Simulation summary

LAK on r2SCAN geometries run on amorphous InGaZnO4 of low density (5.53 g/cm³), Ga atom (bonded to 4 O; 3.39 Å from the defect) at interstitial H (charge -1; as a hydroxyl; nearest metals Zn at 2.4 Å, Zn at 2.5 Å, Zn at 2.6 Å, In at 3.3 Å and Ga at 3.4 Å) (remark: such values missed their lab check; a learned potential made the glass; it may ionize in a larger cell; metals trap two of the electrons, and in HSE06 such forms are almost never as stable as charge +1; includes a lasting rearrangement of the glass) finished: quadrupole coupling C_Q of ⁷¹Ga = -11.9 MHz